Computed values

According to vdW-DF, Co(Ni) in Rb2NaNiF6 (space group Fm-3m, no. 225) (1-in-4 replacement) has a density of states within about 0.4 eV of the Fermi level of 0.330 states/eV per atom, a spin polarisation near the Fermi level of 29.75 %, a net spin moment of the cell of 7.331 μB and a largest spin moment on one atom of 3.084 μB.
At the LDA level, v(V)[0] (site 3 of 7) in V15Co (space group Cmmm, no. 65) (32-atom host supercell) shows a density of states within about 0.4 eV of the Fermi level of 1.407 states/eV per atom.
At the PBEsol level, Pd(Pt) in RhPt3 (space group Pm-3m, no. 221) (3.7% Pd substitution) shows a density of states within about 0.4 eV of the Fermi level of 1.579 states/eV per atom.
At the HSE06 level, V(Ba)[0] in BaSr2Ca3 (space group P4/mmm, no. 123) (24-atom host supercell) shows a density of states within about 0.4 eV of the Fermi level of 1.179 states/eV per atom.